Calculated properties

| compound | system | theory | remark | mean H-Rh ICOHP for added H bonded to 2 Rh [eV] | ICOBI bond index of the H–Rh bonds, averaged over added H with Rh coordination number 2 |
|---|---|---|---|---|---|
| H-covered Rh(100) at a coverage of 3.5 H atoms/nm², starting from the clean surface | 1.15 nm² cell | r²SCAN+rVV10 | from a provisional projection; its electronic state is in doubt | -2.18 | 0.34 |